pristine Ru(0001), reaction Ru(chd)(CO)3 → Ru(chd)(CO)2* + CO* (Ru(chd)(CO)3 = tricarbonyl(1,3-cyclohexadiene)ruthenium) at a full inhibitor layer of trimethoxy(propyl)silane (bound by Si(nPr)(OMe)3 → SiC6H15O3* + ½ H2; 1.9 per nm²), less one molecule per cell,, 1.57 nm² surface unit cell | rev-vdW-DF2//r2SCAN+rVV10 (remark: not checked against measurements) | ΔE_rxn (separated reactants → adsorbed products) -3.83 eV
reaction Ti(N(CH3)2)3(Cp)* → Ti(N(CH3)2)2(Cp)* + N(CH3)2* on N/Ti-terminated TiN(100) | r2SCAN+rVV10//rev-vdW-DF2 (remark: this method puts whole depositions too far uphill) | reaction energy for separately adsorbed reactants and products -1.88 eV
the reaction CH3C(CH2)N* → CH3C(CH)N* + H* on Si-terminated hexagonal MoSi2(10-11) | optB88-vdW//rev-vdW-DF2 (remark: not checked against measurements) | reaction energy for separately adsorbed reactants and products -0.22 eV
a-Si3N4 with an areal density of 4.3 per nm² for NH2 and 4.3 per nm² for NH, reaction [C4H10N]H* + HfCp(NMe2)3 → [C4H10N]Hf(C5H5)(NMe2)2* + HNMe2 (HfCp(NMe2)3 = (cyclopentadienyl)tris(dimethylamido)hafnium) at a full inhibitor layer of butylamine (bound by BuNH2 → C4H11N*; 1.7 per nm²), 1.16 nm² surface unit cell | ωB97M-V//r2SCAN+rVV10 (remark: not checked against measurements; a product has no bond to the surface, and might desorb; its edge-sharing tetrahedra may be unusually reactive; one patch of a glass that a learned potential made; other bonds change too; the slab has a lower form) | ΔE_rxn (separated reactants → adsorbed products) -0.96 eV | overall reaction energy, separated reactants to separated products -0.47 eV
reaction Al(CH3CH(CH2)CH3)(EtCp)* → Al(CH3CH(CH2)CH3)* + (EtCp)* on Al/Ni-terminated NiAl(110) | r2SCAN+rVV10//rev-vdW-DF2 (remark: this method puts whole depositions too far uphill) | reaction energy for separately adsorbed reactants and products -0.24 eV
the reaction HCOOH* → CHOH* + O* on Mo(110) precovered with 8.9 Cl per nm², 1.12 nm² cell | rev-vdW-DF2 (remark: not checked against measurements; the layer rearranges into a higher form than its reference, and a lower one may exist) | reaction energy for separately adsorbed reactants and products -0.48 eV
the reaction CHCC* → CCC* + H* on Si-terminated NbSi2(10-12) | RPBE//rev-vdW-DF2 (remark: not checked against measurements; the surface itself rearranges) | reaction energy for separately adsorbed reactants and products 0.27 eV
amorphous HfO2 with 6.7 OH/nm², reaction C4H10N* + H2O → BuNH2 + OH* at a full inhibitor layer of butylamine (bound by BuNH2 + OH* → C4H10N* + H2O; 4.2 per nm²), 1.19 nm² surface unit cell | r2SCAN+rVV10 (remark: this method missed its lab check on layers' densities and losses; one patch of a glass that a learned potential made) | ΔE_rxn (separated reactants → adsorbed products) -0.87 eV | overall reaction energy, separated reactants to separated products -0.13 eV | energy of desorption of the volatile product 0.74 eV
amorphous Al2O3 with 7.2 OH/nm², reaction PhPO3H2 → PC6H6O3* + H* (PhPO3H2 = phenylphosphonic acid), 1.11 nm² surface unit cell | optB88-vdW//r2SCAN+rVV10 (remark: not checked against measurements; one patch of a glass that a learned potential made; the slab has a lower form) | ΔE_rxn (separated reactants → adsorbed products) -2.66 eV
the reaction SiBr2Cl* → SiBrCl* + Br* on Si-terminated TiSi(210) (axes b < c < a) | RPBE//rev-vdW-DF2 (remark: not checked against measurements) | reaction energy for separately adsorbed reactants and products -0.06 eV
dissociation of adsorbed SiHBr2 into SiHBr* and Br* on Si-terminated t-WSi2(112) (tetragonal) | r2SCAN+rVV10//rev-vdW-DF2 (remark: not checked against measurements; the surface itself rearranges) | reaction energy for separately adsorbed reactants and products -0.58 eV
Co(CH2CHCH2)* → Co(CH2CHCH)* + H* on Co/Si-terminated CoSi(100) | optB88-vdW//rev-vdW-DF2 (remark: this method puts whole depositions too far uphill) | reaction energy for separately adsorbed reactants and products 0.52 eV
otherwise H-covered Si(110), reaction Ge2H5* → GeH* + GeH4(g) (elimination from an adsorbed fragment; the group's GeH3 leaves with one of its own H atoms) at two bonded surface atoms (Si-Ge2H5 and Si-H), 1.25 nm² cell | HSE06-D3(BJ)//r2SCAN+rVV10 (remark: not checked against measurements) | E_rxn to fully separated products 1.74 eV | E_rxn, adsorbed final state, no desorption 1.33 eV | energy required to desorb the gaseous product 0.41 eV
the reaction cyclo[CH(O)CHCHCHCH]* → (Cp)* + O* on Rh(111) precovered with 9.9 O per nm², 1.01 nm² cell | RPBE//rev-vdW-DF2 (remark: not checked against measurements; the layer rearranges into a higher form than its reference, and a lower one may exist; the search may have missed a lower arrangement of the layer) | reaction energy for separately adsorbed reactants and products -0.08 eV
cleavage of chlorine from surface-bound MoCl2, with MoCl and Cl both staying adsorbed, on Mo3Si(110) terminated by silicon | rev-vdW-DF2 (remark: this method puts whole depositions too far uphill) | reaction energy for separately adsorbed reactants and products 0.21 eV
CC(O)CC(CF2)O(ads) → CCCC(CF2)O(ads) + O(ads) on Al-terminated θ-phase CuAl2(001) | optB88-vdW//rev-vdW-DF2 (remark: not checked against measurements; the surface itself rearranges) | reaction energy for separately adsorbed reactants and products -1.52 eV
the reaction CH3N* → CH2N* + H* on Ni(111) | rev-vdW-DF2 (remark: not checked against measurements) | reaction energy for separately adsorbed reactants and products 0.12 eV
Si36O75H6 model of amorphous SiO2 with a 1:6 OH-to-Si ratio, reaction Si-OH + NH3 → Si-NH2 + H2O of one molecule with one Si-OH bond, one representative site: d(Si–O) = 1.61 Å, ∠Si–O–H = 123°, attacked Si neighbors 4 O, leaving O neighbors 1 H + 1 Si | PBE0-D3(BJ) on r2SCAN+rVV10 geometries (remark: the same calculation in r2SCAN+rVV10 missed its lab check on reaction energies; the glass is a bond-switching model) | reaction energy (relative to the gas-phase molecule and pristine glass, by-product in the gas phase, negative if exothermic) 0.41 eV
reaction SiBr* → Br* + Si* on Si-terminated C49-TiSi2(021) (axes a < c < b) | r2SCAN+rVV10//rev-vdW-DF2 (remark: not checked against measurements) | reaction energy for separately adsorbed reactants and products -0.28 eV
formation of Al(N(CH3)2)2Cl* and Rh(PF3)2* from Al(N(CH3)2)2* and RhCl(PF3)2* on the Al/Rh termination of RhAl(110) | RPBE//rev-vdW-DF2 (remark: this method puts whole depositions too far uphill) | reaction energy for separately adsorbed reactants and products -1.07 eV
dissociation of adsorbed Ti(C2H4)Br3 into adsorbed TiBr3 and C2H4 on the Al-terminated Al3Ti(110) surface | r2SCAN+rVV10//rev-vdW-DF2 (remark: this method puts whole depositions too far uphill; may include the slab's own magnetism; the program warned about an electronic state) | reaction energy for separately adsorbed reactants and products 0.37 eV
surface reaction NH3* + O* → NH2* + OH* on the Si-terminated NiSi2(111) surface | RPBE//rev-vdW-DF2 (remark: not checked against measurements) | reaction energy for separately adsorbed reactants and products -1.02 eV
α-cristobalite SiO2(101) with 4.9 single silanols per nm², reaction O-Sn(NMe2)3* + OH → O-Sn(NMe2)2(OH)* + NMe2 (ligand's substitution by a radical; following O-H* + Sn(NMe2)4 → O-Sn(NMe2)3* + HNMe2; the grafted Sn is bonded to one O of the surface), 1.63 nm² cell | HSE06-D3(BJ)//r2SCAN+rVV10 (remark: not checked against measurements) | reaction energy ΔE, separated reactants → separated products -1.22 eV | ΔE_rxn from the separated reactants to the separated products, at the most favourable site found -1.30 eV | energy of reaction from isolated reactants to adsorbed products, before any product desorbs -1.89 eV | energy required to desorb the gaseous product 0.67 eV
(001)-oriented tetragonal SrTiO3 with a clean TiO2-terminated surface, etch step *OH + *OH → *O + H2O(g) (H2O forming from OH and a neighbouring OH; once the site has reacted with 2 HBr), surface unit cell of 1.21 nm² | rev-vdW-DF2//r2SCAN+rVV10 (remark: not checked against measurements; the initial surface may have a lower form) | ΔE to the separated products 1.76 eV | energy of reaction to the adsorbed products, desorption energy not included 0.68 eV
hydroxylated m-ZrO2(-111) slab carrying 4.5 bridging OH per nm², reaction [C4H9S]* + MoCl5 → Cl* + [C4H9S]MoCl4 at a full inhibitor layer of butanethiol (bound by BuSH + OH* → C4H9S* + H2O; 3.0 per nm²), less one molecule per cell,, 1.33 nm² surface unit cell | optB88-vdW//r2SCAN+rVV10 (remark: not checked against measurements) | overall reaction energy, separated reactants to separated products -0.17 eV
bare AlAs(110), reaction In (adatom) + Al (top layer) → In (top layer) + Al (adatom) (an adatom's exchange into the top layer), surface cell area 1.36 nm² | rev-vdW-DF2//r2SCAN+rVV10 (remark: not checked against measurements) | reaction energy 1.06 eV | reaction energy to the product at the most stable site found 1.04 eV
amorphous TiO2 with 4.1 OH/nm², reaction [C4H11O3P]* + Ru(tmm)(CO)3 → [C4H11O3P]Ru(tmm)(CO)2* + CO (Ru(tmm)(CO)3 = tricarbonyl(trimethylenemethane)ruthenium) at a full inhibitor layer of butylphosphonic acid (bound by BuPO3H2 + OH* → PC4H10O3* + H2O; 3.4 per nm²), 1.46 nm² surface unit cell | r2SCAN+rVV10 (remark: not checked against measurements; one patch of a glass that a learned potential made) | ΔE_rxn (separated reactants → adsorbed products) 0.70 eV
reaction Ir(MeCp)* → Ir(cyclo[C(CH2)CHCHCHCH])* + H* on Ir(111) | r2SCAN+rVV10//rev-vdW-DF2 (remark: this method puts whole depositions too far uphill) | reaction energy for separately adsorbed reactants and products 0.01 eV
(0001)-oriented 4H-SiC whose topmost Si atoms each carry one chemisorbed H, reaction Si-H* + RuO4 → Si-(RuO4·H)*, 0.98 nm² surface unit cell | r2SCAN+rVV10 (remark: not checked against measurements; on the hexagonally stacked one of this polytype's two terraces) | ΔE_rxn (separated reactants → adsorbed products) -3.00 eV
reaction Mo(Cp)* → Mo* + (Cp)* on Mo/N-terminated β-Mo2N(001) | optB88-vdW//rev-vdW-DF2 (remark: this method puts whole depositions too far uphill) | reaction energy for separately adsorbed reactants and products 0.88 eV
cleavage of hydrogen from surface-bound CH2CH, with C2H2 and H both staying adsorbed, on TaSi2(10-12) terminated by silicon | RPBE//rev-vdW-DF2 (remark: not checked against measurements) | reaction energy for separately adsorbed reactants and products 0.09 eV
AlH2(N(CH3)2)* → AlH(N(CH3)2)* + H* on Al/Sc-terminated Al3Sc(111) | optB88-vdW//rev-vdW-DF2 (remark: this method puts whole depositions too far uphill) | reaction energy for separately adsorbed reactants and products -0.11 eV